DFT results

Formula & Case & Method & Remark & Result \\
\hline
MoOF4(ads) → MoOF3(ads) + F(ads) on Mo(110) at an O precoverage of 10.7 nm⁻² & supercell area of 1.12 nm² & harmonic transition-state theory on rev-vdW-DF2 & this method missed its lab check on clean surfaces' barriers; the layer rearranges into a higher form than its reference, and a lower one may exist; an adsorbed state may be short-lived; the layer has a lower arrangement that the search missed & log10 of the forward rate coefficient in s⁻¹ at 200 °C 9.8; log10 of the forward rate coefficient in s⁻¹ at 300 °C 10.5; log10 of the forward rate coefficient in s⁻¹ at 400 °C 11.0 \\
Ir(COD)(Cp)(ads) → Ir(cyclo[CCHCHCHCH])(COD)(ads) + H(ads) on Ir(100) & cod: 1,5-cyclooctadiene & harmonic transition-state theory on rev-vdW-DF2 & this method missed its lab check on barriers & log10 of the forward rate coefficient in s⁻¹ at 200 °C 9.2; log10 of the forward rate coefficient in s⁻¹ at 300 °C 9.8; log10 of the forward rate coefficient in s⁻¹ at 400 °C 10.2; log10 of the reactive uptake coefficient per gas-surface collision at T = 300 °C 0.0 \\
reaction Rh(cod)(Cp)* → Rh(cod)* + (Cp)* on Rh(211) & cod: 1,5-cyclooctadiene & harmonic transition-state theory on rev-vdW-DF2 & this method missed its lab check on barriers; an adsorbate's ring lies on the surface, and has nearly left its metal & log10 of the forward rate coefficient in s⁻¹ at 200 °C 10.9; log10 of the forward rate coefficient in s⁻¹ at 300 °C 11.3; log10 of the forward rate coefficient in s⁻¹ at 400 °C 11.6 \\
the reaction Ru(cymene)(chd)* → Ru(cymene)* + chd* on Ru(10-15) precovered with 5.9 NH per nm² & 1.69 nm² cell, chd: 1,3-cyclohexadiene, cymene: p-cymene & harmonic transition-state theory on r2SCAN+rVV10//rev-vdW-DF2 & the same calculation in rev-vdW-DF2 missed its lab check on clean surfaces' barriers; the layer rearranges into a higher form than its reference, and a lower one may exist; an adsorbate's ring lies on the surface, and has nearly left its metal; an adsorbed state may be short-lived; the search may have missed a lower arrangement of the layer; may be too fast, as any rise to the separated fragments isn't counted & log10 of the forward rate coefficient in s⁻¹ at 200 °C 9.3; log10 of the forward rate coefficient in s⁻¹ at 300 °C 10.0; log10 of the forward rate coefficient in s⁻¹ at 400 °C 10.5 \\